Simulation summary

Crystal, System, Method, Remark, Result
zinc-blende SiGe, "O_i-H_i, atomically ordered alloy, net magnetization 0 μB/cell (q = +1), 1 μB/cell (q = 0), metastable structure at q = 0", r²SCAN, "one charge is never the lowest (negative U); one charge would lose its carrier to a band; depends on the cell's size; such barriers missed their lab check, and real ones can be far lower", "classical barrier for electron capture at charge state +1 (configuration-coordinate diagram) 0.01 eV; nonradiative electron capture barrier in the Marcus approximation, charge state +1 before capture 0.01 eV"
the reaction Ir(EtCp)(chd)(g) + 7 NH3(g) → Ir(s) + C6H6(g) + 7 HCN(g) + 25/2 H2(g), "chd: 1,3-cyclohexadiene", RPBE//rev-vdW-DF2, "this method missed its lab check, putting depositions too far uphill", "electronic contribution to the reaction energy 13.53 eV; free energy change of the reaction at 200 °C, 1 bar of each gas 2.58 eV; free energy change of the reaction at 300 °C, 1 bar of each gas 0.90 eV; free energy change of the reaction at 400 °C, 1 bar of each gas -0.81 eV"